Computed values

formula & symmetry & expt. & method & result \\
\hline
MnP-type CoAs & - & formation enthalpy -0.21 eV/atom (298.15 K) & r²SCAN+rVV10 & enthalpy of formation -0.2 eV/atom \\
Fe2Hf5O13 & P2/m & - & PBE & theoretical E_gap 1.8 eV \\
tetragonal PbF2 (lead fluoride) & P4/nmm & PbF2 (cubic, Fm-3m): band gap 5.0 eV & r2SCAN & theoretical minimum direct energy gap 4.55 eV \\
orthorhombic Rb2AgNbS4 (rubidium silver niobium sulfide) & Fddd & - & r²SCAN+rVV10 & magnetization M 0.0 μB/atom \\
monoclinic NaNiZr2F11 (sodium nickel zirconium fluoride) & C2/m & - & PBE & enthalpy of formation -3.2 eV/atom \\
rhombohedral MnVO3 (manganese vanadium oxide) & R-3 & - & PBE & V/N 10 Å³ per atom \\
TlAg3Te2 & Ama2 & - & PBE & V/N 28 Å³ per atom \\
orthorhombic CsMnCu3As2 (cesium manganese copper arsenide) & Pnma & - & r²SCAN+rVV10 & V/N 20 Å³ per atom \\